Calculated properties

When orthorhombic Mg4Se3S (Pmn2_1, orthorhombic) (evaluated at temperature T = 300 K) is calculated with r2SCAN+rVV10, the lattice thermal conductivity (a) is 11 W/(m K), the lattice thermal conductivity (b) is 10 W/(m K) and the lattice thermal conductivity (c) is 13 W/(m K). When Y2Ti2O5Te2 (I4/mmm) (at 300 K) is calculated with r2SCAN+rVV10 (remark: metallic, and in good metals electrons carry most of the heat; the lattice part leaves out scattering by electrons, so may be too high), the lattice thermal conductivity (a) is 8.2 W/(m K), the lattice thermal conductivity (b) is 8.2 W/(m K) and the lattice thermal conductivity (c) is 1.4 W/(m K).